DFT results

compound  system  functional  remark  298 K enthalpy referenced to the isolated reactants [kJ/mol]
pre-reactive complex in the gas-phase reaction of MoOCl₄ with Si(OCH₃)(OSiH₃)₃ to give MoO(CH₃O)Cl₃ and SiCl(OSiH₃)₃  singlet; second reactant: a molecular model of a methoxy group; surface modeled: silica  PBE0-D3(BJ)//ωB97X-D3(BJ)  not checked against measurements  -56.4
initial complex formed between Zn(C₂H₅)₂ and CH₃OH in the gas phase before protolytic cleavage to Zn(C₂H₅)(CH₃O) and C₂H₆  singlet state  ωB97M-V//ωB97X-D3(BJ)  not checked against measurements  -30.9
reactant complex of the gas-phase reaction Ru(dmbd)(CO)2 + cyclo[NHSiH2NHSiH2] → RuH(cyclo[NSiH2NHSiH2])(dmbd)(CO)2  singlet; second reactant: a molecular model of a silazane ring of two Si; surface modeled: silicon nitride; dmbd: 2,3-dimethylbutadiene  ωB97M-V//ωB97X-D3(BJ)  not checked against measurements; a structure keeps a stray imaginary mode  -125.3
initial complex formed between InF₃ and N₂H₄ in the gas phase before protolytic cleavage to In(NH₂NH)F₂ and HF  singlet state  r2SCAN-D4//ωB97X-D3(BJ)  not checked against measurements  -147.8
product complex (PC) for the ligand exchange MoOF₄(g) + AlH₃(g) → MoH(O)F₃(g) + AlH₂F(g)  singlet state  PW6B95-D3(BJ)//ωB97X-D3(BJ) (ωB97X-V for some structures)  not checked against measurements  -242.8
an intermediate of the gas-phase abstraction NiCl2 + CH3 → NiCl + CH3Cl  doublet, with both the old and the new bonds  r2SCAN-D4//ωB97X-D3(BJ)  not checked against measurements; spin-contaminated  -58.5
product complex that precedes separation into WHF₅ and SiF(NH₂)₃ in the vapor-phase WF₆ + SiH(NH₂)₃ reaction  singlet; second reactant: a molecular model of a hydride on nitride; surface modeled: silicon nitride  r2SCAN-D4//ωB97X-D3(BJ)  not checked against measurements  -82.1
the reactant complex of the gas-phase reaction Al(CH3CH(CH3)O)(CH3)2 + Si(OH)(OSiH3)3 → Al(CH3CH(CH3)O)(CH3)(OH) + Si(CH3)(OSiH3)3  singlet; second reactant: a molecular model of a lone silanol; surface modeled: silica  PW6B95-D3(BJ)//ωB97X-D3(BJ)  not checked against measurements  -99.8
product complex of the gas-phase ligand exchange Cu(dmap)2 + SiH2Cl2 → Cu(dmap)Cl + SiH2ClOCH(CH2N(CH3)2)(CH3)  doublet; dmap: 1-dimethylamino-2-propoxide  PW6B95-D3(BJ)//ωB97X-D3(BJ)  not checked against measurements  -136.4
reactant-side complex (gas-phase silylation, NiCl₂ + SiH₄ → Ni(SiH₃)Cl + HCl)  S = 1  ωB97M-V//ωB97X-D3(BJ)  not checked against measurements  -25.4
the reactant complex of the gas-phase abstraction Ru(EtCp)(dmpd) + OH → Ru(cyclo[C(CHCH3)CHCHCHCH])(dmpd) + H2O  doublet; dmpd: 2,4-dimethylpentadienyl  r2SCAN-D4//ωB97X-D3(BJ)  not checked against measurements  -63.4
gas-phase TaI₅ + CH₃ abstraction product complex before separation into TaI₄ and CH₃I  spin multiplicity 2  r2SCAN-D4//ωB97X-D3(BJ)  not checked against measurements; strong spin-orbit coupling is left out  -58.0
the product complex of the gas-phase reaction Si(OCH3)3(CH2CH2CH3) + HOSiH2OSiH2OH → Si(OCH3)2(CH2CH2CH3)(OSiH2OSiH2OH) + CH3OH  singlet; path: proton relay through the neighboring OH; second reactant: a molecular model of a pair of neighbouring silanols; surface modeled: silica  r2SCAN-D4//ωB97X-D3(BJ)  not checked against measurements  -82.0
an intermediate of the gas-phase ligand exchange MoCp(CO)2(NO) + AlCl3 → MoCl(CO)2(NO) + AlCpCl2  singlet, with both the old and the new bonds  ωB97M-V//ωB97X-D3(BJ)  not checked against measurements  -26.4
reactant complex of the gas-phase reaction MoH2Cp2 + HOSiH2OSiH2OH → MoH(OSiH2OSiH2OH)Cp2 + H2  singlet; path: proton relay through the neighboring OH; second reactant: a molecular model of a pair of neighbouring silanols; surface modeled: silica  PBE0-D3(BJ)//ωB97X-D3(BJ)  not checked against measurements  -61.8
the product complex of the gas-phase ligand exchange IrCl(CO)3 + Al(CH3)3 → Ir(CH3)(CO)3 + Al(CH3)2Cl  singlet  PW6B95-D3(BJ)//ωB97X-D3(BJ)  not checked against measurements  -122.6
the reactant complex of the gas-phase reaction CH3CH2OH + SiCl(OSiH3)3 → HCl + Si(OSiH3)3(OCH2CH3)  singlet; second reactant: a molecular model of a chloride; surface modeled: silica  PBE0-D3(BJ)//ωB97X-D3(BJ)  not checked against measurements  -26.3
intermediate of the gas-phase ligand exchange Sc(MeCp)3 + AlH3 → ScH(MeCp)2 + AlH2(MeCp)  2S+1 = 1, both reactant-side and product-side bonds present  ωB97M-V//ωB97X-D3(BJ)  not checked against measurements  -132.3
reactant complex of the gas-phase ligand exchange Ir(acac)(cod) + BH3 → IrH(cod) + BH2OC(CH3)(CHC(CH3)(O))  singlet; acac: acetylacetonate, cod: 1,5-cyclooctadiene  PBE0-D3(BJ)//ωB97X-D3(BJ)  not checked against measurements  -67.8
reactant-side complex (gas-phase ligand exchange, WF₆ + AlH(CH₃)₂ → WHF₅ + Al(CH₃)₂F)  singlet state  PBE0-D3(BJ)//ωB97X-D3(BJ)  not checked against measurements  -14.9
the reactant complex of the gas-phase abstraction RuOF4 + CH3 → RuOF3 + CH3F  doublet  PBE0-D3(BJ)//ωB97X-D3(BJ)  not checked against measurements  -12.3
product complex (PC) for the ligand exchange AlF₃(g) + Al(C₂H₅)₃(g) → Al(C₂H₅)F₂(g) + Al(C₂H₅)₂F(g)  singlet state  PBE0-D3(BJ)//ωB97X-D3(BJ)  not checked against measurements  -224.6
intermediate in the gas-phase ligand-exchange reaction BBr₃ + AlCl₃ → BBr₂Cl + AlBrCl₂  2S+1 = 1, both reactant-side and product-side bonds present  PBE0-D3(BJ)//ωB97X-D3(BJ)  not checked against measurements  -41.4
reactant complex of the gas-phase reaction Ru(chd)(CO)2 + Si(NH2)4 → RuH(NHSi(NH2)3)(chd)(CO)2  singlet; second reactant: a molecular model of an amino group; surface modeled: silicon nitride; chd: 1,3-cyclohexadiene  PBE0-D3(BJ)//ωB97X-D3(BJ)  not checked against measurements  -106.6
reactant-side complex (gas-phase silylation, CuCl + SiH₂Cl₂ → Cu(SiHCl₂) + HCl)  singlet state  PW6B95-D3(BJ)//ωB97X-D3(BJ)  not checked against measurements  -83.3
reactant complex of the gas-phase reaction Zr(N(CH3)2)4 + cyclo[NHSiH2NHSiH2] → Zr(cyclo[NSiH2NHSiH2])(N(CH3)2)3 + HN(CH3)2  singlet; second reactant: a molecular model of a silazane ring of two Si; surface modeled: silicon nitride  PBE0-D3(BJ)//ωB97X-D3(BJ)  not checked against measurements; a structure keeps a stray imaginary mode  -76.6
reactant-side complex (gas-phase ligand exchange, MoO₂Br₂ + AlH₃ → MoH(O)₂Br + AlH₂Br)  singlet state  PBE0-D3(BJ)//ωB97X-D3(BJ)  not checked against measurements  -83.1